PdAgSb4 (P4/mmm) was studied in DFT (LDA), where its DOS near EF (about ±0.2 eV) equals 0.390 states/eV per atom.

Within DFT (LDA), Co3Ni (P63/mmc) (at 8 GPa) is found to have a DOS near EF (about ±0.2 eV) of 0.705 states/eV per atom, a spin polarization ratio near the Fermi energy of -50.98 % and a maximum atom-resolved spin moment of 1.553 Bohr magnetons.